Simulation summary

* CuB₂SiO₆ in R3̄: DFT (r2SCAN) ΔE<sub>f</sub> -2.25 eV/atom